{"compound": "Al4P3As", "space_group": "Amm2", "system": "+2.4% [010] uniaxial strain, lateral dimensions fixed", "method": "rSCAN", "hole mass (harmonic mean over directions) [m_e]": 0.335, "energy relative to the unstrained cell [meV/atom]": 5.953, "uniaxial stress, positive in tension [GPa]": 3.717}
{"compound": "LaLuTaNbO8", "space_group": "P2", "system": "(010) in-plane biaxial strain of -2%", "method": "GGA-PBEsol", "hole mass (harmonic mean over directions) [m_e]": 1.963, "energy relative to the unstrained cell [meV/atom]": 10.70, "mean in-plane stress, positive in tension [GPa]": -6.671}
{"compound": "WTe2 (tungsten ditelluride)", "system": "isolated sheet, under an in-plane biaxial strain of +1.5%", "method": "PBE+SOC", "hole mass (harmonic mean over directions) [m_e]": 0.255, "energy relative to the unstrained cell [meV/atom]": 4.914, "mean in-plane stress, positive in tension [N/m]": 1.431}
{"compound": "corundum-type indium(III) oxide", "space_group": "R-3c", "system": "uniaxial [0001] strain of -3%", "method": "GGA-PBEsol", "remark": "doubtful", "hole mass (harmonic mean over directions) [m_e]": 2.682}
{"compound": "CdS", "space_group": "P63mc", "system": "+1% biaxial strain in the (10-10) plane", "measured": "unstrained CdS (wurtzite, P63mc): hole mass 0.8 m_e", "method": "GGA-PBEsol", "hole mass (harmonic mean over directions) [m_e]": 0.284, "energy relative to the unstrained cell [meV/atom]": 1.046, "mean in-plane stress, positive in tension [GPa]": 0.811}
{"compound": "Mg2SiMoO7", "space_group": "Cm", "method": "GGA-PBEsol", "hole mass (harmonic mean over directions) [m_e]": 3.200}
{"compound": "HfZr3O8", "space_group": "Pmmm", "system": "in the unit cell of HfTi3O8", "method": "LAK", "hole mass (harmonic mean over directions) [m_e]": 1.814}
{"compound": "LaBiAl2O6", "space_group": "P4/mmm", "system": "in the unit cell of LaYAl2O6", "method": "r²SCAN", "remark": "doubtful", "hole mass (harmonic mean over directions) [m_e]": 1.203}
{"compound": "BaSr2P2O8", "space_group": "R-3m", "method": "GGA-PBE", "hole mass (harmonic mean over directions) [m_e]": 2.063}
{"compound": "PbSe", "system": "sheet", "method": "PW91", "hole mass (harmonic mean over directions) [m_e]": 0.132}
{"compound": "ScIn3O6", "space_group": "R3", "system": "on the lattice of In3GaO6", "method": "DFT-LDA", "remark": "doubtful", "hole mass (harmonic mean over directions) [m_e]": 1.799}
{"compound": "MgZnSnO4", "space_group": "Imma", "method": "GGA-PBEsol", "remark": "doubtful", "hole mass (harmonic mean over directions) [m_e]": 1.570}
{"compound": "Sc2GaN3", "space_group": "P-3m1", "system": "(0001) in-plane biaxial strain of +1.2%", "method": "LAK", "hole mass (harmonic mean over directions) [m_e]": 0.692, "energy relative to the unstrained cell [meV/atom]": 4.726, "mean in-plane stress, positive in tension [GPa]": 6.076}
{"compound": "Pb3Ti2SnO9", "space_group": "Pm", "system": "+2% biaxial (001) strain at constant perpendicular cell length", "method": "PBE+U", "hole mass (harmonic mean over directions) [m_e]": 0.665}
{"compound": "Sn2S3Se", "space_group": "Cm", "system": "6 GPa", "method": "r²SCAN+D3(BJ)", "remark": "doubtful", "hole mass (harmonic mean over directions) [m_e]": 0.706}
{"compound": "Ag2ClI", "space_group": "R-3m", "method": "GFN1-xTB (tight binding)", "hole mass (harmonic mean over directions) [m_e]": 0.507, "shear modulus (Hill average) [GPa]": 12.32, "Young's modulus (Hill average) [GPa]": 34.42, "elastic constant C11 [GPa]": 80.03, "elastic constant C12 [GPa]": 50.97}
{"compound": "MgHfSi2O7", "space_group": "C2", "system": "+2.4% biaxial (010) strain at constant perpendicular cell length", "method": "GGA-PBEsol", "hole mass (harmonic mean over directions) [m_e]": 2.598}
{"compound": "SnSiC2", "space_group": "P3m1", "method": "GGA-PBEsol", "hole mass (harmonic mean over directions) [m_e]": 0.456}
{"compound": "wurtzite silicon carbide", "system": "+2.4% biaxial (10-10) strain at constant perpendicular cell length", "measured": "unstrained SiC (alpha, wurtzite, P63mc): hole mass 1 m_e (300 K)", "method": "GGA-PBEsol", "hole mass (harmonic mean over directions) [m_e]": 0.644, "energy relative to the unstrained cell [meV/atom]": 20.44, "mean in-plane stress, positive in tension [GPa]": 12.62}
{"compound": "t-hafnia", "system": "(001) in-plane biaxial strain of +3%", "method": "GGA-PBE", "remark": "doubtful", "hole mass (harmonic mean over directions) [m_e]": 1.388}
{"compound": "SnSiO4", "space_group": "P321", "method": "DFT-LDA", "hole mass (harmonic mean over directions) [m_e]": 1.403}
{"compound": "Sn4GeSeTe4", "space_group": "R3m", "system": "in the unit cell of Pb4GeSeTe4", "method": "PW91", "hole mass (harmonic mean over directions) [m_e]": 0.141}
{"compound": "MgZn5O6", "space_group": "P31m", "system": "-0.75% biaxial strain in the (0001) plane", "method": "GGA-PBE", "hole mass (harmonic mean over directions) [m_e]": 0.599, "energy relative to the unstrained cell [meV/atom]": 0.982, "mean in-plane stress, positive in tension [GPa]": -1.561}
{"compound": "4H-ZnS", "space_group": "P63mc", "measured": "ZnS (phase not stated): hole mass 0.59 m_e", "method": "r²SCAN", "hole mass (harmonic mean over directions) [m_e]": 0.443}